| Crystal | Symmetry | Case | Method | Result |
|---|---|---|---|---|
| L10 VRh | - | - | r2SCAN | shear modulus of elasticity 99 GPa; Young's modulus 263 GPa |
| rhombohedral PdPt₃As₅P₃ | R3 | - | r2SCAN | volume 17.2 A^3/atom |
| orthorhombic barium zinc selenide (Ba₂ZnSe₃) | Pnma | - | r2SCAN+U, scaled to measurement | Eem(Mn²⁺) from r²SCAN+U 2.26 eV |
| orthorhombic intermetallic CsTa₂₈Nb₁₆Bi₈ | Cmmm | - | r2SCAN | elongation ratio of the Wulff shape 1.05; equilibrium morphology flatness 11.98; area fraction of the dominant facet family in the Wulff shape 87 %; Wulff-averaged surface energy 0.33 J/m^2; Wulff shape sphericity Ψ 0.39 |
| cubic intermetallic ZrOsIrAl | F4̄3m | - | a fit to the RPA's screening (on r2SCAN's bands) | inverse screening radius 1.49 Å⁻¹ |
| monoclinic Nb₂Sb₃S₄ | P2₁/m | - | r2SCAN+D4 | shear modulus of elasticity 23 GPa; Young's modulus 61 GPa |
| monoclinic intermetallic Mo₂Pd | C2/m | non-spin-polarized | r2SCAN | ρ 10.72 g cm⁻³; cohesive energy 5.13 eV atom⁻¹; D(EF) 0.66 per eV per atom |
| VW3C4 | P63/mmc | - | PBEsol | ρ 13.69 g cm⁻³; formation energy ΔEcp relative to the most competing phases 55 meV per atom; D(EF) 0.44 per eV per atom |
| Hf(CN2)2 | Pbcn | - | r2SCAN+rVV10 | calculated band gap 3.30 eV |
| cubic Ba₂₆LuO₂₆N | Fm3̄m | - | r2SCAN0 | ρ 6.20 g cm⁻³; formation energy ΔEcp relative to the most competing phases 28 meV per atom |
| cubic intermetallic LiRhCdSn | F4̄3m | - | r2SCAN+rVV10 | ρ 8.59 g cm⁻³; formation energy ΔEcp relative to the most competing phases 2 meV per atom; cohesive energy 3.48 eV atom⁻¹; D(EF) 0.36 per eV per atom |
| rhombohedral magnesium iridium oxide (Mg₃IrO₆) | R3̄ | - | r2SCAN | elongation ratio of the Wulff shape 1; equilibrium morphology flatness 1.02; Wulff-averaged surface energy 1.25 J/m^2; formation energy of a 5 nm nanoparticle -1.957 eV atom⁻¹ |
| trigonal intermetallic Pd₅Bi | P3̄m1 | - | r2SCAN | formation energy from the elements -0.18 eV atom⁻¹ |
| tetragonal cesium gadolinium osmium silicide (CsGdOs₄Si₄) | P4/mmm | - | r2SCAN | formation energy from the elements -0.40 eV atom⁻¹ |
| tetragonal manganese aluminum silicide (MnAlSi) | P4/nmm | (112)-oriented surface | r2SCAN | surface formation energy 1.68 J/m^2 |
| cubic BaSrMgMoO₆ | F4̄3m | - | HSE06 | calculated band gap 3.43 eV |
| tetragonal Cd₄SeS₃ | I4/mmm | - | a fit to the RPA's screening (on r2SCAN's bands) | inverse screening radius 1.30 Å⁻¹ |
| cubic cadmium beryllium telluride (CdBe₃Te₄) | P4̄3m | Hᵢ center | the study of a defect (r2SCAN+rVV10, against HSE06's band edges) | defect formation enthalpy at mid-gap EF under the growth conditions most favourable to the defect 1.42 eV |
| trigonal lanthanum yttrium oxide (La₇YO₁₂) | P3m1 | (011̄1)-oriented surface | r2SCAN | surface formation energy 0.91 J/m^2 |
| Hf12InPbGe4C6 | P-6 | - | r2SCAN | formation energy from the elements -0.84 eV atom⁻¹ |
| (211)-oriented orthorhombic Ni₃SbAs surface | Amm2 | - | RPBE | hydrogen adsorption energy calculated with the RPBE functional 0.16 eV; oxygen adsorption energy calculated with the RPBE functional 1.06 eV; RPBE adsorption energy of H relative to that of O -0.91 eV |
| orthorhombic silicon ditelluride | Fdd2 | - | r2SCAN+rVV10 | shear modulus of elasticity 11 GPa; Young's modulus 28 GPa |
| half-Heusler ScNiSb | F4̄3m | - | G₀W₀@r2SCAN (with r2SCAN's spin-orbit coupling added) | calculated smallest direct gap from G0W0 with spin-orbit coupling 1.63 eV; smallest vertical gap minus band gap by single-shot GW including spin-orbit effects 0.92 eV |
| orthorhombic cesium zinc selenide (Cs₄ZnSe₄) | P2₁2₁2 | - | r2SCAN+rVV10 | ρ 4.06 g cm⁻³; cohesive energy 2.80 eV atom⁻¹ |
| rhombohedral calcium hafnium oxide (Ca₄HfO₆) | R3̄c | (213̄1)-oriented surface | r2SCAN | surface formation energy 1.04 J/m^2 |
| tetragonal Sr₂XeF₈ | P4/mnc | - | r2SCAN+rVV10 | volume 16.7 A^3/atom |
| monoclinic Rb₃SrIO₆ | C2/c | - | r2SCAN | magnetization M 0.00 μB/atom |
| trigonal La₂Te₃O₁₂ | P3̄m1 | element: O, face: (0 0 1) | r2SCAN | energy to create one oxygen vacancy on a crystal facet 1.49 eV |
| (0001)-oriented rhombohedral Sc₃N₂H₃ surface | R3̄m | - | r2SCAN | E_vac − EF 4.04 eV |
| tetragonal GaTiO₃F | P4/m | - | r2SCAN | formation energy from the elements -2.85 eV atom⁻¹ |
| orthorhombic K₂TiO₂(O₂) | Pbcn | - | HSE06 | magnetization M 0.00 μB/atom |
| YHf2Re6 | I41/amd | (103) surface | r2SCAN | surface formation energy 2.70 J/m^2 |